Computed values

Q: What does optB88-vdW give for CdSc2O4 in P-42m (remark: doubtful: it includes the strain energy of another functional's geometry)?
A: The heat of formation is -2.87 eV/atom.

Task: estimate the PBE+U result for Cs2KVF7 in P4/mbm.
Answer: heat of formation -3.11 eV/atom